Crystal, Symmetry, Case, Theory, Result
Cd1 Cu2 S1 Se3 Sn1, Cm, -, DFT-r2SCAN, net magnetization 0.00 μB per atom
Sc-Hf compound ScHf3, P63/mmc, -, "Eliashberg theory (on r²SCAN's linear response, with PBEsol's spin-orbit correction)", "linear specific heat coefficient γel (r2SCAN, incl. any SOC correction) 8.33 mJ/(mol K²); anisotropic Migdal–Eliashberg critical temperature Tc (r²SCAN, SOC-corrected where applicable) 0.0 K; electron-phonon interaction constant λ 0.34; isotropic Eliashberg Tc 0.0 K; electron–phonon coupling constant times mean square phonon energy (r2SCAN, including any spin–orbit correction) 77 meV²; ω_log (r2SCAN, with any SOC correction) 13.0 meV"
PdSnAs, P21/c, -, r²SCAN+rVV10, mean atomic volume 20.2 Å³ per atom
Lu2CdO4, Fd-3m, -, DFT-r2SCAN, K0 138 GPa
La2InN, Cmcm, -, DFT-r2SCAN, formation energy from the elements -1.07 eV/atom
potassium palladium telluride K2PdTe2, Immm, -, Boltzmann equation in the hybrid HSE06, "κC/(κP + κC) at 300 K (phonon BTE, HSE06) 4.62 %; HSE06 Boltzmann-transport lattice thermal conductivity anisotropy (highest/lowest direction) at 300 K 3.70; smallest principal value of the lattice thermal conductivity tensor at 300 K (HSE06) 0.76 W/m-K; phonon ⟨Γ/ω⟩ at 300 K (HSE06, BTE) 3.95 %; mean phonon thermal conductivity at 300 K from Boltzmann transport with the HSE06 hybrid functional 1.45 W/m-K"
As3 Bi4 Se1, Pm, -, r²SCAN+rVV10, crystallographic density Dx 8.54 g cm⁻³; energy above the convex hull of competing phases 57 meV per atom; E_coh 2.81 eV/atom; DOS(EF) 0.36 per eV per atom
manganese cobalt silicide MnCo3Si4, R3, "double counting: fixed, bands: pbesol, kelvin: 600, wavelength: 5000", "PBEsol+DMFT at 600 K with a fixed double counting, paramagnetic, from the conductivity under 0.5 eV", DMFT plasma energy from the partial conductivity sum rule with a cutoff of 0.5 eV 2.75 eV